{"compound": "ullmannite-type PdSSb", "space_group": "P2_13", "method": "DFT (r2SCAN)", "theoretical band gap including spin-orbit coupling [eV]": 0.00}
{"compound": "tetragonal Ge4Ni3Pa2Zn", "space_group": "P-4m2", "method": "DFT (r2SCAN)", "theoretical band gap including spin-orbit coupling [eV]": 0.00}
{"compound": "ThSiTe", "space_group": "I4/mmm", "method": "r2SCAN+rVV10", "theoretical band gap including spin-orbit coupling [eV]": 0.00}
{"compound": "hexagonal N6Ta5", "space_group": "P6_3/mcm", "method": "DFT (r2SCAN)", "theoretical band gap including spin-orbit coupling [eV]": 0.00}
{"compound": "orthorhombic Bi2MgO5", "space_group": "Cmcm", "method": "DFT (r2SCAN)", "theoretical band gap including spin-orbit coupling [eV]": 0.00}
{"compound": "monoclinic Cu2GeSTe3Zn", "space_group": "Cm", "method": "r2SCAN+rVV10", "theoretical band gap including spin-orbit coupling [eV]": 0.00}
{"compound": "L12 Pt3Ti", "method": "DFT (r2SCAN)", "theoretical band gap including spin-orbit coupling [eV]": 0.00}
{"compound": "cubic AsBaPt", "space_group": "P2_13", "method": "r2SCAN+rVV10", "theoretical band gap including spin-orbit coupling [eV]": 0.00}